DFT results

When SnGa6Cu3Ca3Si2 [C2, monoclinic] is calculated with r2SCAN, the DOS within ~0.4 eV of EF is 0.211 states/eV per atom and the mixing energy relative to CaCuGa2Si and CaCuGa2Sn in the Imm2 structure is 0.891 meV per atom.
We ran optB88-vdW on GaNb3C [Cmcm, orthorhombic] and found that its DOS within ~0.4 eV of EF is 0.461 states/eV per atom.
We ran PBEsol on a neutral P monovacancy in Ni6SrP2 [P4/mmm, tetragonal] (36 atoms per supercell) and found that its DOS within ~0.4 eV of EF is 1.212 states/eV per atom, its net spin magnetisation per cell is 0.000 μ_B and its maximum spin magnetic moment on a single atom is 0.000 μ_B.
We ran rev-vdW-DF2 on a neutral Ir monovacancy (site 4 of 5) in IrRu [Cm, monoclinic] (30 atoms per supercell) and found that its DOS within ~0.4 eV of EF is 0.960 states/eV per atom.
When InPt4Pd4 [I4/mmm, tetragonal] is calculated with LAK, the DOS within ~0.4 eV of EF is 0.921 states/eV per atom.
When Bi incorporated on the Sb sublattice (4-fold site) in Cu4PdSr2Sb3 [C222, orthorhombic] (1 out of 9) is calculated with r2SCAN, the DOS within ~0.4 eV of EF is 0.275 states/eV per atom.
When Bi incorporated on the Sn sublattice (6-fold site) in Sn2In3AgS8 [R3m, rhombohedral] (1 out of 4) is calculated with HISS, the DOS within ~0.4 eV of EF is 0.050 states/eV per atom.
When Ru substituting for Ti in AlB2-type TiB2 [P6/mmm] (1 in 8) is calculated with HSEsol, the DOS within ~0.4 eV of EF is 0.199 states/eV per atom.
We ran PBEsol on Os incorporated on the Fe sublattice in filled skutterudite Fe4BaSb12 (1 out of 8) and found that its DOS within ~0.4 eV of EF is 0.716 states/eV per atom, its spin polarization near the Fermi level is -41.80 %, its net spin magnetisation per cell is 3.484 μ_B and its maximum spin magnetic moment on a single atom is 0.616 μ_B.
When Sn incorporated on the As sublattice in Sc3As2Se [C2/m, monoclinic] (1 out of 10) is calculated with r2SCAN, the DOS within ~0.4 eV of EF is 0.289 states/eV per atom.
When In3Ag5 [P3m1, trigonal] is calculated with HSE06, the DOS within ~0.4 eV of EF is 0.293 states/eV per atom.
We ran PBEsol on a neutral Si-on-Rh antisite in RhLaSiN [P4/nmm, tetragonal] (32 atoms per supercell) and found that its DOS within ~0.4 eV of EF is 0.363 states/eV per atom.
We ran HSE06 on Sb incorporated on the Ge sublattice in Ti3Zr3Ge2Si [P31m, trigonal] (1 out of 12) and found that its DOS within ~0.4 eV of EF is 0.438 states/eV per atom.
When Ni7Pt5Fe2 [P4/mmm, tetragonal] is calculated with PBEsol, the DOS within ~0.4 eV of EF is 1.316 states/eV per atom, the spin polarization near the Fermi level is -38.45 % and the maximum spin magnetic moment on a single atom is 2.776 μ_B.
We ran PBEsol on a neutral Y-on-Ge antisite (site 2 of 3) in GaCu3Y2Ge4 [P-4m2, tetragonal] (30 atoms per supercell) and found that its DOS within ~0.4 eV of EF is 0.360 states/eV per atom.
We ran r²SCAN+SOC on a neutral N monovacancy (next to 4 Hf and 2 Nb) in NbHfN2 [Pbcm, orthorhombic] (32 atoms per supercell) and found that its DOS within ~0.4 eV of EF is 0.314 states/eV per atom.
When AlLaCa2N [P4/mmm, tetragonal] is calculated with r²SCAN+SOC, the DOS within ~0.4 eV of EF is 0.742 states/eV per atom.
When Ni6GeTe2 [I4mm, tetragonal] is calculated with r²SCAN+SOC, the DOS within ~0.4 eV of EF is 0.656 states/eV per atom.
We ran BLYP on a neutral Ag monovacancy in In2Ag [Fm-3m, cubic] (24 atoms per supercell) (remark: doubtful) and found that its DOS within ~0.4 eV of EF is 0.376 states/eV per atom.
We ran HSE06 on Zr incorporated on the Ti sublattice (7-fold site) in Ti5Se4 [I4/m, tetragonal] (1 out of 15) and found that its DOS within ~0.4 eV of EF is 0.538 states/eV per atom.
When IrCr3 [Pm-3n, cubic] is calculated with r²SCAN+rVV10, the DOS within ~0.4 eV of EF is 1.300 states/eV per atom.
We ran WC on La3RhC4 [P-1] and found that its DOS within ~0.4 eV of EF is 0.341 states/eV per atom.
When Ba3Hg10In [C2/m] is calculated with r²SCAN+SOC, the DOS within ~0.4 eV of EF is 0.478 states/eV per atom.
We ran vdW-DF2 on Mn incorporated on the Cr sublattice in Cr2NiTe4 [I41/amd, tetragonal] (1 out of 8) and found that its DOS within ~0.4 eV of EF is 0.548 states/eV per atom, its spin polarization near the Fermi level is 18.74 %, its net spin magnetisation per cell is 20.81 μ_B and its maximum spin magnetic moment on a single atom is 3.266 μ_B.
We ran r2SCAN on a neutral I monovacancy in TcCs2Br4I2 [I4/mmm, tetragonal] (36 atoms per supercell) (remark: doubtful: a missing or small moment may come from starting with too little spin, or none) and found that its DOS within ~0.4 eV of EF is 0.872 states/eV per atom.
We ran MS1 on a neutral Pd-on-Sb antisite in Pd5TiSb [P4/mmm, tetragonal] (28 atoms per supercell) and found that its DOS within ~0.4 eV of EF is 0.261 states/eV per atom.
We ran r2SCAN on a neutral vanadium monovacancy in Au2VTi5 [P-4m2, tetragonal] (32 atoms per supercell) and found that its DOS within ~0.4 eV of EF is 1.033 states/eV per atom.
When Zr incorporated on the Ti sublattice in CuNiWTi [P4mm, tetragonal] (with 25% zirconium) is calculated with HSE06 (remark: doubtful: the cells may differ in a second way, such as a distortion that only some of them made, so their differences needn't come from the stated change), the DOS within ~0.4 eV of EF is 0.503 states/eV per atom, the spin polarization near the Fermi level is 15.44 %, the net spin magnetisation per cell is 5.013 μ_B and the maximum spin magnetic moment on a single atom is 0.812 μ_B.
We ran r2SCAN on Zn incorporated on the Ge sublattice (9-fold site) in Ni6LaGe4 [P-6m2, hexagonal] (1 out of 12) and found that its DOS within ~0.4 eV of EF is 0.566 states/eV per atom.
When a neutral Mg monovacancy (site 3 of 4) in Y2Mg3 [P4/mmm, tetragonal] (40 atoms per supercell) is calculated with HSE06, the DOS within ~0.4 eV of EF is 0.689 states/eV per atom.
When Ga2Ni5Si [I4/mmm, tetragonal] is calculated with AM05 (remark: doubtful: the average over energy may be far from the value at the Fermi level itself, and can even change the other way), the DOS within ~0.4 eV of EF is 0.595 states/eV per atom.
We ran r2SCAN on CoTa4Zr [P4/mmm, tetragonal] and found that its DOS within ~0.4 eV of EF is 1.123 states/eV per atom.